DFT results

Calculations on ordered AlP₀.₇₅As₀.₂₅ (Amm2, orthorhombic) with PBE yield a static dielectric constant ε0 of 10.7.

With PBE, we obtain for LaYO3 (P3m1) (1 + 1 superlattice) a static dielectric constant ε0 of 24.3. When LaYO3 (Pnma) is measured, the static permittivity is 29 (film, La2O3 and Y2O3 combined 1:1).

Calculations on Th2N2BrCl (P4mm) (1 + 1 superlattice) with PBEsol yield a static dielectric constant ε0 of 22.1.

With PBE, we obtain for Mg2TeSe (P4/nmm) (2 + 2 superlattice) (remark: doubtful) a static dielectric constant ε0 of 38.5.

With PBE, we obtain for Ba2 Br1 F2 I1 (P4mm, tetragonal) (1 + 1 superlattice) a static dielectric constant ε0 of 10.2.

With PBEsol, we obtain for NaAgCl2 (P4/mmm) (1 + 1 superlattice) a static dielectric constant ε0 of 9.7.

With PBEsol, we obtain for GeO2 (I41/amd) a static dielectric constant ε0 of 11.7. Experimentally, GeO2 (phase not stated) has a static permittivity of 7.44 (in the basal plane, 298 K, infrared).

Calculations on anatase-type ZrO₂ with PBE yield a static dielectric constant ε0 of 16.8. Experimentally, ZrO2 (phase not stated) has a static permittivity of 25.

With PBE+D3(BJ), we obtain for Mo1 S1 Se1 (P6̄m2, hexagonal) (remark: doubtful) a static dielectric constant ε0 of 14.1.